Computed values

GGA-PBEsol run on tetragonal TiVTa6 (P4/mmm, No. 123) finished: elastic stiffness constant C33 = 255.7 GPa, elastic stiffness constant C44 = 53.43 GPa, Poisson's ratio (Voigt–Reuss–Hill average) = 0.372, polycrystalline longitudinal sound velocity = 4.246 km s⁻¹, transverse acoustic velocity vT in polycrystalline form = 1.914 km s⁻¹, Debye temperature (elastic) = 250.1 K
r²SCAN run on tetragonal HfNi2Si2 (I4/mmm, No. 139) finished: bulk resistivity at room temperature = 12.1 μΩ cm
GFN1-xTB (tight binding) run on monoclinic ZrS3 (zirconium trisulfide) (P21/m, No. 11), +2.25% axial strain in the [100] direction (remark: doubtful: it relaxed to a cell whose proportions differ from the given one's by over 8%) finished: minimum optical phonon frequency ω_min at the Γ point (imaginary modes negative) = 77.59 cm⁻¹
r²SCAN run on monoclinic MgV2O6 (magnesium metavanadate) (C2/m, No. 12), (001) in-plane biaxial strain of -0.8% finished: long-wavelength refractive index n∞ averaged over polarisation directions = 1.976
HSE06 run on tetragonal Bi2O2Se (bismuth oxyselenide) (I4/mmm, No. 139), -1% axial strain in the [100] direction finished: calculated bandgap energy = 1.06 eV
r²SCAN run on trigonal InGaAl4P6 (P3m1, No. 156) (remark: without LO-TO splitting) finished: highest Γ-point phonon frequency = 479 cm⁻¹
MACE-MPA-0 (machine-learned potential) run on CaTiZnGa (F-43m) finished: shear modulus (VRH average) = 13.01 GPa, Young's modulus (Voigt–Reuss–Hill average) = 36.21 GPa, elastic stiffness constant C11 = 79.86 GPa, elastic stiffness constant C12 = 43.86 GPa, elastic stiffness constant C44 = 10.44 GPa, Poisson's ratio (Voigt–Reuss–Hill average) = 0.392
rVV10 run on monoclinic Au4H4SeS3 (Cm, No. 8), -2.4% biaxial strain parallel to (100), zero out-of-plane strain finished: minimum optical phonon frequency ω_min at the Γ point (imaginary modes negative) = 39.23 cm⁻¹
DSH run on rhombohedral AgLaO2 (R-3m, No. 166) finished: calculated direct gap Eg,dir = 5.534 eV
HSE06 run on trigonal Zn6S3Se2Te (P3m1, No. 156), (0001) in-plane biaxial strain of +1.5% finished: calculated direct gap Eg,dir = 1.320 eV, E_strained − E_unstrained = 3.983 meV atom⁻¹, mean in-plane stress σ∥ (positive = tensile) = 1.852 GPa
MS-PBEl run on monoclinic Y5Sc3O4 (C2, No. 5) finished: formation energy from the elements = -1.87 eV atom⁻¹
GGA-PBEsol run on tetragonal Zr2InAl (P4/mmm, No. 123) (remark: without LO-TO splitting) finished: highest Γ-point phonon frequency = 308 cm⁻¹
LDA run on tetragonal MnPdNi2 (P4/mmm, No. 123) finished: density of states N(E) averaged over approximately EF ± 0.2 eV = 1.256 states/eV per atom, average electron speed at the Fermi level = 2.295 10⁵ m/s, spin polarization P close to the Fermi level = 22.05 %, largest on-site spin moment = 3.048 μB
r²SCAN run on orthorhombic In4GaP5 (Imm2, No. 44) finished: atomic volume = 24.6 Å3/atom
RPA@r2SCAN run on rhombohedral Ga4C3 (R-3m, No. 166) finished: formation energy from the elements = 0.39 eV atom⁻¹
GW (G0W0@r2SCAN) run on monoclinic Sr2CaPbTe4 (P2/m, No. 10), +1% axial strain in the [001] direction finished: calculated direct gap Eg,dir = 3.089 eV